| crystal | system | theory | remark | result |
|---|---|---|---|---|
| m-HfO₂(001) on a-SiO₂ | Si atom (bonded to 4 O at 1.60 to 1.64 Å; 7.7 Å from the defect's centre; 4.8 Å into the amorphous SiO2 from the other interface) at interstitial H (charge +1; 1.3 Å into the amorphous SiO2 from the interface) in a stack | r²SCAN ΔSCF on HSE06 geometries | atoms' shifts narrowly missed their lab check; one small model of the interface; the frozen core made Si's shifts 12% too large in test molecules | E_B(Si 2p, with defect) − E_B(Si 2p, same atom without defect) 0.17 eV |
| coherent Si₀.₅Ge₀.₅/Si(001) heterostructure with Si₀.₅Ge₀.₅ strained to the substrate | Si atom (bonded to 3 Si at 2.35 to 2.48 Å; 2.1 Å from the defect's centre; 2.4 Å into the Si from the interface) at a Si vacancy (charge 0; 3.4 Å into the Si from the interface) in a stack | HSE06 ΔSCF | atoms' shifts narrowly missed their lab check; one small model of the interface; the frozen core made Si's shifts 12% too large in test molecules | E_B(Si 2p, with defect) − E_B(Si 2p, same atom without defect) 0.01 eV |
| 4H-CSi | defect pair of substitutional N on the C site and substitutional S on the C site, 4H polytype, charge +1, on the C site with 4 Si at 1.88 to 1.90 Å and the C site with 4 Si at 1.89 Å, atom: Si with 2 C at 1.85 to 1.86 Å, 1 N at 1.87 Å, 3 Si at 2.40 to 2.58 Å and 1 S at 2.48 Å, 1.9 Å from the defect | r²SCAN ΔSCF | such values missed their lab check; the frozen core may make Si's shifts 10 to 20% too large | Si 2p XPS chemical shift vs. the equivalent site in the defect-free crystal 0.04 eV; Si 2p core-level binding energy shift relative to the average over Si sites in the perfect crystal 0.02 eV; initial-state component of the silicon 2p XPS chemical shift, referenced to the same crystallographic site in the defect-free host 0.34 eV; final-state term of the Si 2p CLS (referenced to the equivalent site in the defect-free bulk) -0.30 eV |
| HfO₂/SiO₂ on (001) Si₀.₇₅Ge₀.₂₅ coherently strained to silicon | Si atom (bonded to 2 H at 1.48 to 1.50 Å, 1 O at 1.65 Å and 1 Ge at 2.38 Å; bonded to the added H; 0.3 Å into the amorphous SiO2 from the Si0.75Ge0.25/SiO2 interface at the channel's lower face) at interstitial H (charge -1; 1.3 Å into the amorphous SiO2 from the Si0.75Ge0.25/SiO2 interface at the channel's lower face) in a stack | HSE06 ΔSCF | atoms' shifts narrowly missed their lab check; one small model of the interface; the alloy is an ordered stand-in; the frozen core made Si's shifts 12% too large in test molecules | E_B(Si 2p, with defect) − E_B(Si 2p, same atom without defect) -0.34 eV |